formula & symmetry & functional & result \\
\hline
F$_{8}$Pb$_{2}$Th & C2/m, #12 & r²SCAN+rVV10 & Th 5f electron count per atom (filled states) 0.6; Th 5f-band center vs. VBM (occupied states) -2.78 eV; F 2p electron count per atom (filled states) 5.5; F 2p-band center vs. VBM (occupied states) -2.59 eV \\
AsF$_{3}$ & Pna2$_{1}$, #33 & r²SCAN+rVV10 & As 4s electron count per atom (filled states) 1.6; As 4s-band center vs. VBM (occupied states) -5.92 eV; As 4p electron count per atom (filled states) 1.3; As 4p-band center vs. VBM (occupied states) -3.80 eV; F 2p electron count per atom (filled states) 5.5; F 2p-band center vs. VBM (occupied states) -3.39 eV \\
Al$_{2}$CuO$_{14}$P$_{4}$ & P2$_{1}$/c, #14 & r2SCAN & energy separation to the next valence band of the same spin 0.16 eV \\
SrLaAuSe3 & Cmcm & r²SCAN+rVV10 & formation enthalpy -1.75 eV per atom \\
FeNbTe$_{2}$ & P2$_{1}$/c, #14 & r²SCAN+rVV10 & Fermi-level DOS projected onto Fe 3d orbitals (per eV per Fe atom) 0.24; Fermi-level DOS projected onto Nb 4d orbitals (per eV per Nb atom) 0.58; Fermi-level DOS projected onto Te 5s orbitals (per eV per Te atom) 0.003; Fermi-level DOS projected onto Te 5p orbitals (per eV per Te atom) 0.099 \\
GeMg$_{3}$N$_{4}$Sr & Cm, #8 & r²SCAN shifted to the HSE06 gap & index of refraction at 22° to the a-axis for a wavelength of 589 nm 2.30; refractive index n$_{b}$ at 589 nm 2.32; refractive index at 589 nm at 23° to the c axis 2.34 \\
Br$_{6}$CrKTl$_{2}$ & R-3, #148 & r²SCAN+U+rVV10 shifted to the HSE06 gap & static index of refraction (electronic only) 2.02; electronic dielectric constant 4.07; n at 589 nm 2.11; optical birefringence (λ → ∞) 0.000; birefringence Δn at 589 nm 0.002; Abbe number 13 \\
AgCaGdS$_{3}$ & C2/m, #12 & r²SCAN shifted to the HSE06 gap & index of refraction at 10° to the a-axis for a wavelength of 589 nm 2.66; refractive index at 589 nm at 24° to the c axis 2.71; refractive index n$_{b}$ at 589 nm 2.71 \\